KInBr3 (space group R-3), in the KInCl3 lattice | SevenNet-l3i5 (machine-learned potential) | elastic tensor component C11: 26.22 GPa | elastic tensor component C12: 44.69 GPa | elastic tensor component C13: 21.88 GPa | elastic tensor component C33: 21.31 GPa | elastic tensor component C44: -42.88 GPa
CaRhCoP2 (space group I-4m2), at 16 GPa | r2SCAN-L | average DOS within approximately ±0.2 eV of the Fermi level: 0.482 states/eV per atom | near-EF spin polarization: 21.30 % | highest spin moment of any atom: 0.536 μB
VFeNi4 (space group Cmmm), in the VFePd4 lattice | PBEsol (remark: doubtful) | average nearest-neighbor distance: 2.627 Å | average distance from the Ni site to its 12 nearest neighbors: 2.707 Å
MgHfNi4 (space group F-43m) | HSEsol | Poisson's ratio νH in the Hill approximation: 0.315 | longitudinal wave speed cL in a polycrystal: 5.407 km s⁻¹ | S-wave velocity of the polycrystalline material: 2.812 km s⁻¹ | ΘD (elastic): 402.3 K
IrAuS4 (space group P2/m), +1.5% (001) biaxial strain | MACE-MPA-0 (machine-learned potential) | strain-induced change in total energy: 4.289 meV atom⁻¹ | average in-plane normal stress (+ tensile, − compressive): 2.315 GPa
Pt5InGe (space group P4/mmm), +1.5% biaxial strain in the (001) plane, other dimensions held | r2SCAN | average nearest-neighbor distance: 2.634 Å | shortest In nearest-neighbour distance: 2.865 Å | longest In–X distance (X = first-shell neighbor): 2.886 Å
SnMnS3 (space group P2_1/m) | r2SCAN | net magnetic moment μ: 0.6 Bohr magnetons per atom
Ta7Ru (space group Im-3m) | HSE06 | average DOS within approximately ±0.2 eV of the Fermi level: 0.927 states/eV per atom | Hill shear modulus: 49.33 GPa | E_Hill: 137.5 GPa | elastic tensor component C11: 305.2 GPa | elastic tensor component C12: 171.3 GPa | elastic tensor component C44: 40.14 GPa